Computed values

| crystal | method | remark | enthalpy of reaction at 298 K [eV] |
|---|---|---|---|
| overall reaction TiI4 (g) + 3SiH3CH3 (g) → TiSi2 (s) + SiI4 (g) + 3H2 (g) + 3CH4 (g) | ωB97M(2) with measured sublimation enthalpies and rev-vdW-DF2's formation energy of the solid | the same calculation in ωB97M-V missed its lab check | -1.07 |
| reaction MoCp(CO)2(NO)(g) + 1/9 NH3(g) → Mo(s) + 5/6 CpH(g) + 17/6 CO(g) + 5/9 N2(g) + 1/6 H2O(g) | ωB97M(2) with measured sublimation enthalpies | the same calculation in ωB97M-V missed its lab check | 0.19 |